DFT results

r2SCAN+rVV10 predicts that a 2-atom Mg cluster on α-cristobalite SiO2(101) with 2.4 OSiMe3 and 2.4 OH per nm² (lowest flat-lying form) has a shortest Mg-Mg distance within the cluster of 3.45 Å, a shortest distance to a surface H atom of 3.25 Å, a net Bader charge on the cluster of 0.12 e, a net Hirshfeld spin moment on the cluster of 0.0 μB and an adhesion energy against the free cluster frozen in this shape (positive if bound) of 0.24 eV. GGA-PBEsol gives 2-atom Mg cluster on the unpassivated (001) surface of β-Mo2N-type tetragonal W2N (lowest-energy 3D or upright configuration) (remark: the heaped form may be barely stable, or a saddle; the surface is metastable, as it has a lower form) a shortest Mg-Mg distance within the cluster of 3.08 Å, a shortest distance to a surface N atom of 2.14 Å, a net Bader charge on the cluster of 1.02 e, a net Hirshfeld spin moment on the cluster of 0.0 μB and an adhesion energy against the free cluster frozen in this shape (positive if bound) of 2.19 eV.